Q: What does DD-PBE0 on HSE06 geometries give for Ge on In's site next to interstitial F in bixbyite In2O3 in Ia-3 (charge +1, spin 1/2, on the In site with 6 O at a mean 2.18 Å, about C1 symmetry, nucleus: In with 6 O at 2.10 to 2.37 Å, 2.37 Å from the atom with the most spin) (remark: a lower, rearranged state exists; the isotropic part lacks core polarization)?
A: The isotropic hyperfine coupling constant a_iso for ¹¹⁵In is -34.7 MHz and the anisotropic ¹¹⁵In hyperfine interaction constant b (A∥ = a + 2b) is -1.53 MHz.

Q: What does HSE06 hybrid DFT give for antisite Zn on the In sublattice in InGaZnO4 in P2/m, no. 10 (Ga and Zn ordered in rows, charge 0, spin 1/2, on the In site with 6 O at a mean 2.19 Å, about C2h symmetry, nucleus: In with 6 O at 2.16 to 2.23 Å, 2.18 Å from the atom with the most spin, mean of 2 alike) (remark: the isotropic part lacks core polarization)?
A: The isotropic hyperfine coupling constant a_iso for ¹¹⁵In is -65.0 MHz and the anisotropic ¹¹⁵In hyperfine interaction constant b (A∥ = a + 2b) is 0.72 MHz.